Simulation summary

Calculations on triclinic In₂Te₄S (space group P1̄, triclinic) with r2SCAN+rVV10 yield a modulus of elasticity in shear of 11 GPa and a Young modulus of 29 GPa.

With DFT-r2SCAN, we obtain for cubic K₆NpB₄₈ (space group Pm3̄m, cubic) a modulus of elasticity in shear of 112 GPa and a Young modulus of 267 GPa.